Computed values

compound  symmetry  system  functional  remark  result
BaPbSe2  P4/mmm  -  rSCAN  -  hole mass (harmonic mean over directions) 0.212 m_e
Y2MnFe3Al4C2  Fmmm  -  DFT-r2SCAN  -  volume 14 Å³ per atom
Sc2SnS4  R-3m  -  r2SCAN+D3(BJ)  -  formation energy -1.1 eV per atom
Ti<sub>2</sub>Ba<sub>3</sub>O<sub>7</sub>  Fmm2  uniaxially strained by -2.25% along [010]  DFT-r2SCAN  -  longest distance from Ba to its first shell of neighbours 3.005 Å; mean transverse strain 0.947 %
WMoRu4Ir2  Amm2  -  DFT-PBEsol  -  formation energy -0.2 eV per atom
AlHf<sub>2</sub>C  R3m  in the unit cell of Hf<sub>2</sub>GaC  DFT-PBEsol  without LO-TO splitting  highest zone-center phonon frequency 621 cm⁻¹
Pb<sub>3</sub>S<sub>2</sub>Se  C2/c  (001) in-plane biaxial strain of -1.6%  PET-OMat-S (machine-learned potential)  -  energy relative to the unstrained cell 2.810 meV/atom; mean in-plane stress, positive in tension -1.018 GPa
CsLiI2  P4/nmm  +3% uniaxial strain along [001], other dimensions held  DFT-PBEsol  -  static dielectric constant 9